First-principles data

scalar-relativistic r2SCAN predicts that a single gas-phase pair of neutral Li and Y atoms (putative electronic ground state) has a HOMO level at 0.1 Å separation of -4.04 eV, a HOMO level at 0.125 Å separation of -4.00 eV, a HOMO level at 0.15 Å separation of -4.00 eV, a HOMO level at 0.2 Å separation of -4.07 eV, a HOMO level at 0.25 Å separation of -4.15 eV and a HOMO level at 0.3 Å separation of -4.00 eV.

scalar-relativistic r2SCAN gives an isolated pair of neutral Se and Kr atoms (lowest electronic state found) a HOMO level at 3.5 Å separation of -5.91 eV.

scalar-relativistic r2SCAN gives a single gas-phase pair of neutral He and O atoms (putative electronic ground state) a HOMO level at 0.05 Å separation of -13.89 eV, a HOMO level at 0.07 Å separation of -13.63 eV, a HOMO level at 0.1 Å separation of -13.10 eV, a HOMO level at 0.125 Å separation of -12.67 eV, a HOMO level at 0.15 Å separation of -12.31 eV and a HOMO level at 0.2 Å separation of -11.81 eV.

scalar-relativistic r2SCAN predicts that an isolated pair of neutral Ca and Au atoms (lowest electronic state found) has a HOMO level at 0.3 Å separation of -4.97 eV, a HOMO level at 0.35 Å separation of -3.41 eV, a HOMO level at 0.4 Å separation of -4.36 eV, a HOMO level at 0.45 Å separation of -1.68 eV, a HOMO level at 0.5 Å separation of -2.27 eV and a HOMO level at 0.6 Å separation of -3.36 eV.

scalar-relativistic r2SCAN gives a single gas-phase pair of neutral Ar and Co atoms (putative electronic ground state) a HOMO level at 0.2 Å separation of -4.14 eV, a HOMO level at 0.25 Å separation of -4.12 eV, a HOMO level at 0.3 Å separation of -2.91 eV, a HOMO level at 0.35 Å separation of -2.54 eV, a HOMO level at 0.4 Å separation of -2.33 eV and a HOMO level at 0.45 Å separation of -2.15 eV.

scalar-relativistic r2SCAN predicts that an isolated pair of neutral Al and Ge atoms (lowest electronic state found) has a HOMO level at 0.2 Å separation of -4.27 eV, a HOMO level at 0.25 Å separation of -3.65 eV, a HOMO level at 0.3 Å separation of -3.07 eV, a HOMO level at 0.35 Å separation of -2.58 eV, a HOMO level at 0.4 Å separation of -2.54 eV and a HOMO level at 0.45 Å separation of -2.95 eV.

scalar-relativistic r2SCAN gives a single gas-phase pair of neutral N and Br atoms (putative electronic ground state) a HOMO level at 0.4 Å separation of -3.40 eV, a HOMO level at 0.45 Å separation of -3.61 eV, a HOMO level at 0.5 Å separation of -2.92 eV, a HOMO level at 0.6 Å separation of -3.37 eV, a HOMO level at 0.7 Å separation of -3.88 eV and a HOMO level at 0.8 Å separation of -4.34 eV.

scalar-relativistic r2SCAN predicts that an isolated pair of neutral W and Bi atoms (lowest electronic state found) has a HOMO level at 1 Å separation of -5.00 eV, a HOMO level at 1.1 Å separation of -5.09 eV, a HOMO level at 1.2 Å separation of -5.10 eV, a HOMO level at 1.3 Å separation of -4.82 eV, a HOMO level at 1.4 Å separation of -4.73 eV and a HOMO level at 1.5 Å separation of -4.10 eV.

scalar-relativistic r2SCAN gives a single gas-phase pair of neutral Kr and Lu atoms (putative electronic ground state) a HOMO level at 0.35 Å separation of -2.86 eV, a HOMO level at 0.4 Å separation of -2.52 eV, a HOMO level at 0.45 Å separation of -2.34 eV, a HOMO level at 0.5 Å separation of -2.24 eV, a HOMO level at 0.6 Å separation of -3.08 eV and a HOMO level at 0.7 Å separation of -3.17 eV.

scalar-relativistic r2SCAN gives an isolated pair of neutral Sc and As atoms (lowest electronic state found) a HOMO level at 1.2 Å separation of -3.41 eV, a HOMO level at 1.3 Å separation of -3.05 eV, a HOMO level at 1.4 Å separation of -3.47 eV, a HOMO level at 1.5 Å separation of -3.77 eV, a HOMO level at 1.6 Å separation of -3.77 eV and a HOMO level at 1.8 Å separation of -3.94 eV.

scalar-relativistic r2SCAN predicts that a single gas-phase pair of neutral W and Re atoms (putative electronic ground state) has a HOMO level at 1 Å separation of -3.64 eV, a HOMO level at 1.1 Å separation of -3.52 eV, a HOMO level at 1.2 Å separation of -3.57 eV, a HOMO level at 1.3 Å separation of -3.62 eV, a HOMO level at 1.4 Å separation of -3.69 eV and a HOMO level at 1.5 Å separation of -3.77 eV.

scalar-relativistic r2SCAN predicts that a single gas-phase pair of neutral Sc and Sn atoms (putative electronic ground state) has a HOMO level at 0.25 Å separation of -2.08 eV, a HOMO level at 0.3 Å separation of -3.51 eV, a HOMO level at 0.35 Å separation of -4.41 eV, a HOMO level at 0.4 Å separation of -3.95 eV, a HOMO level at 0.45 Å separation of -3.61 eV and a HOMO level at 0.5 Å separation of -3.18 eV.

scalar-relativistic r2SCAN predicts that a single gas-phase pair of neutral Y and Re atoms (putative electronic ground state) has a HOMO level at 0.8 Å separation of -4.45 eV, a HOMO level at 0.9 Å separation of -5.57 eV, a HOMO level at 1 Å separation of -5.77 eV, a HOMO level at 1.1 Å separation of -5.42 eV, a HOMO level at 1.2 Å separation of -5.20 eV and a HOMO level at 1.3 Å separation of -4.63 eV.

scalar-relativistic r2SCAN predicts that a single gas-phase pair of neutral F and La atoms (putative electronic ground state) has a HOMO level at 0.2 Å separation of -3.17 eV, a HOMO level at 0.25 Å separation of -3.49 eV, a HOMO level at 0.3 Å separation of -2.90 eV, a HOMO level at 0.4 Å separation of -2.40 eV, a HOMO level at 0.45 Å separation of -3.22 eV and a HOMO level at 0.5 Å separation of -3.00 eV.

scalar-relativistic r2SCAN predicts that a single gas-phase pair of neutral Mg and Sn atoms (putative electronic ground state) has a HOMO level at 1.1 Å separation of -4.98 eV, a HOMO level at 1.2 Å separation of -4.80 eV, a HOMO level at 1.3 Å separation of -4.65 eV, a HOMO level at 1.4 Å separation of -4.81 eV, a HOMO level at 1.5 Å separation of -4.82 eV and a HOMO level at 1.6 Å separation of -4.84 eV.

scalar-relativistic r2SCAN predicts that an isolated pair of neutral Li and Ar atoms (lowest electronic state found) has a HOMO level at 0.25 Å separation of -2.63 eV, a HOMO level at 0.3 Å separation of -2.60 eV, a HOMO level at 0.35 Å separation of -2.58 eV, a HOMO level at 0.4 Å separation of -2.57 eV, a HOMO level at 0.45 Å separation of -2.58 eV and a HOMO level at 0.5 Å separation of -2.60 eV.

scalar-relativistic r2SCAN gives a single gas-phase pair of neutral Ne and Cu atoms (putative electronic ground state) a HOMO level at 1 Å separation of -2.66 eV, a HOMO level at 1.1 Å separation of -3.10 eV, a HOMO level at 1.2 Å separation of -3.44 eV, a HOMO level at 1.3 Å separation of -3.70 eV, a HOMO level at 1.4 Å separation of -3.91 eV and a HOMO level at 1.5 Å separation of -4.08 eV.

scalar-relativistic r2SCAN predicts that a single gas-phase pair of neutral S and Ga atoms (putative electronic ground state) has a HOMO level at 0.2 Å separation of -4.61 eV, a HOMO level at 0.25 Å separation of -3.93 eV, a HOMO level at 0.3 Å separation of -2.87 eV, a HOMO level at 0.35 Å separation of -3.08 eV, a HOMO level at 0.4 Å separation of -3.63 eV and a HOMO level at 0.45 Å separation of -3.20 eV.

scalar-relativistic r2SCAN predicts that an isolated pair of neutral N and Zn atoms (lowest electronic state found) has a HOMO level at 0.9 Å separation of -6.41 eV, a HOMO level at 1 Å separation of -6.32 eV, a HOMO level at 1.1 Å separation of -6.56 eV, a HOMO level at 1.2 Å separation of -6.25 eV, a HOMO level at 1.3 Å separation of -5.95 eV and a HOMO level at 1.4 Å separation of -5.68 eV.

scalar-relativistic r2SCAN gives an isolated pair of neutral C and Kr atoms (lowest electronic state found) a HOMO level at 0.4 Å separation of -3.47 eV, a HOMO level at 0.45 Å separation of -3.27 eV, a HOMO level at 0.5 Å separation of -3.23 eV, a HOMO level at 0.6 Å separation of -3.08 eV, a HOMO level at 0.7 Å separation of -3.86 eV and a HOMO level at 0.8 Å separation of -4.48 eV.

scalar-relativistic r2SCAN predicts that a single gas-phase pair of neutral Mg and Sb atoms (putative electronic ground state) has a HOMO level at 0.2 Å separation of -2.12 eV, a HOMO level at 0.25 Å separation of -2.34 eV, a HOMO level at 0.3 Å separation of -4.09 eV, a HOMO level at 0.35 Å separation of -2.59 eV, a HOMO level at 0.45 Å separation of -1.81 eV and a HOMO level at 0.5 Å separation of -1.97 eV.

scalar-relativistic r2SCAN gives a single gas-phase pair of neutral Ca and Cr atoms (putative electronic ground state) a HOMO level at 0.2 Å separation of -7.76 eV, a HOMO level at 0.25 Å separation of -6.72 eV, a HOMO level at 0.3 Å separation of -5.85 eV, a HOMO level at 0.35 Å separation of -4.17 eV, a HOMO level at 0.4 Å separation of -4.02 eV and a HOMO level at 0.45 Å separation of -4.01 eV.

scalar-relativistic r2SCAN predicts that a single gas-phase pair of neutral Ti and Ba atoms (putative electronic ground state) has a HOMO level at 0.7 Å separation of -3.48 eV, a HOMO level at 0.8 Å separation of -4.32 eV, a HOMO level at 0.9 Å separation of -4.12 eV, a HOMO level at 1 Å separation of -3.87 eV, a HOMO level at 1.1 Å separation of -3.37 eV and a HOMO level at 1.2 Å separation of -2.89 eV.

scalar-relativistic r2SCAN gives an isolated pair of neutral Mg and Te atoms (lowest electronic state found) a HOMO level at 0.2 Å separation of -2.43 eV, a HOMO level at 0.25 Å separation of -2.41 eV, a HOMO level at 0.3 Å separation of -5.45 eV, a HOMO level at 0.35 Å separation of -2.24 eV, a HOMO level at 0.45 Å separation of -1.91 eV and a HOMO level at 0.5 Å separation of -2.65 eV.